| Formula | Symmetry | System | Functional | Remark | ΔEf [eV/atom] | experiment |
|---|---|---|---|---|---|---|
| PtPdSe4 | P21/c | - | DFT-r2SCAN | doubtful: it includes the strain energy of another functional's geometry | -0.32 | - |
| LaScAlGaO6 | R3, no. 146 | - | DFT-PBEsol | - | -3.01 | - |
| SnGe5N8 | Pm, no. 6 | - | SevenNet-l3i5 (machine-learned potential) | - | 0.00 | - |
| In3GaPSb3 | Pmm2, no. 25 | - | DFT-PBEsol | - | -0.10 | - |
| Ge3Si3N8 | Pm, no. 6 | - | DFT-PBE | doubtful | -0.56 | - |
| BeCdSn2P4 | I-4 | - | PET-OMAD-S (machine-learned potential) | - | -0.14 | - |
| W3SeS5 | - | sheet | SCAN | - | -0.78 | - |
| RbKBa3Sr3 | Pm, no. 6 | - | r2SCAN+D4 | doubtful: it includes the strain energy of another functional's geometry | 0.13 | - |
| wurtzite ZnS | - | - | DFT-r2SCAN | - | -0.98 | ZnS (phase not stated): formation enthalpy -202.9 kJ/mol, or -1.051 eV/atom (298 K) |
| wurtzite CdS | - | - | DFT-PBEsol | - | -0.64 | formation enthalpy -34 kcal/mol |
| Ag5In3 | P-3m1, no. 164 | - | PET-OMat-S (machine-learned potential) | - | 0.04 | - |
| Ta2Si | I4/mcm | - | DFT (LDA) | - | -0.58 | formation enthalpy -30 kcal/mol (298 K) |
| BiSbTe3 | C2/m | - | vdW-DF-cx | doubtful: it includes the strain energy of another functional's geometry | -0.17 | - |
| YCuZn2 | Fm-3m, no. 225 | - | DFT-PBE | - | -0.23 | - |
| MnFeTa2O8 | Cm, no. 8 | - | LAK | doubtful: it includes the strain energy of another functional's geometry | -2.69 | - |
| InGaS2 | P6_3mc, no. 186 | - | r2SCAN+D4 | - | -0.76 | - |
| Cd3S2Se | Cm, no. 8 | - | PBE+D3(BJ) | - | -0.64 | - |
| SrPtIn2 | Cmcm | - | PET-OMat-S (machine-learned potential) | - | -0.68 | - |
| NbReGe4 | C2/m, no. 12 | - | MACE-MPA-0 (machine-learned potential) | - | -0.10 | - |
| Sc2GaN3 | Cmc2_1, no. 36 | - | DFT-PBEsol | - | -1.37 | - |
| Y2ScGaN4 | R3m, no. 160 | - | PET-MAD-S 1.6 (machine-learned potential) | - | -1.52 | - |
| Mg2CdAs2 | P-4m2 | - | PW91 | doubtful: it includes the strain energy of another functional's geometry | -0.39 | - |
| alpha-BeO | - | - | revTPSS | doubtful: it includes the strain energy of another functional's geometry | -2.77 | formation enthalpy -611 kJ/mol (from combustion enthalpy of the element) |
| CsNaF2 | R-3m, no. 166 | - | PET-MAD-S 1.6+D3(BJ) (machine-learned potential) | - | -2.85 | - |
| PbSnSSe | R3m, no. 160 | - | DFT-PBEsol | - | -0.49 | - |
| Ta3B2 | P4/mbm | - | DFT-r2SCAN | doubtful: it includes the strain energy of another functional's geometry | -0.72 | - |
| Ca4BiSbO | Cmcm, no. 63 | - | DFT (LDA) | - | -1.75 | - |
| CuAl2-type Zr2Fe | - | - | DFT (LDA) | doubtful: it includes the strain energy of another functional's geometry | -0.14 | - |
| Hg2PBr | R3m, no. 160 | - | DFT (LDA) | - | -0.23 | - |
| HfZrGe2O8 | I-4 | - | BLYP | doubtful: it includes the strain energy of another functional's geometry | -2.52 | - |
| Al3GaO6 | Cm | - | WC | - | -2.86 | - |
| high quartz (SiO2) | - | - | DFT-PBEsol | - | -2.84 | SiO2 (alpha quartz, P3121): formation enthalpy -910.94 kJ/mol, or -3.1471 eV/atom |